First-principles data

r²SCAN gives AgAu5Sn in C2/c a total DOS at the Fermi energy calculated with SOC of 0.26 per eV per atom.
r2SCAN+U predicts that VNbAlO6 in P4_2nm has an energy above hull (E_hull) of 36 meV atom⁻¹ and a crystal density of 4.87 g cm⁻³.